Calculated properties

HSE06 + SOC predicts that In$_{0.25}$Al$_{0.0625}$Ga$_{0.6875}$As/indium phosphide on a (001) InP substrate has a conduction band offset (InP relative to In$_{0.25}$Al$_{0.0625}$Ga$_{0.6875}$As) of 0.177 eV, a valence band offset (In$_{0.25}$Al$_{0.0625}$Ga$_{0.6875}$As relative to InP) of 0.485 eV, a calculated E$_{g}$(In$_{0.25}$Al$_{0.0625}$Ga$_{0.6875}$As) of 0.722 eV and a calculated E$_{g}$(InP) of 1.384 eV.
DFT (r2SCAN) gives silver on top of a-Al$_{2}$O$_{3}$ (remark: a learned potential made the glass) a vacuum work function of the electrode cleaved from the insulator of 4.035 eV and an ideal work of separation with unrelaxed surfaces of 0.517 J/m2.
r2SCAN+rVV10 predicts that magnesium fluoride (110) deposited on hexagonal cadmium sulfide (10$\bar{1}$0) has a work of separation of 0.79 J/m2, a shortest interatomic distance across the interface of 2.29 angstrom and an interfacial dipole energy of 0.27 eV.
HSE06 + SOC predicts that In0.4375Ga0.5625P/GaAs on Al0.0625Ga0.9375As(001) has a conduction band offset (GaAs relative to In$_{0.4375}$Ga$_{0.5625}$P) of -0.192 eV, a valence band offset (In$_{0.4375}$Ga$_{0.5625}$P relative to GaAs) of -0.458 eV, a calculated E$_{g}$(In$_{0.4375}$Ga$_{0.5625}$P) of 1.952 eV and a calculated E$_{g}$(GaAs) of 1.302 eV.